{"compound": "a free-standing (111) film of 6 cation layers cut from polar orthorhombic (Pca21) ZrO2", "system": "polar axis c, with 1 × (OH⁻ added on the positive face and H⁺ added on the negative face), doped with 2 Al for Zr and 1 O vacancy per 46 Å² cell, dopants in the middle layers", "method": "r2SCAN+rVV10", "remark": "not checked against measurements", "energy of solution with corundum consumed and monoclinic ZrO₂ released [eV per Al]": 1.312}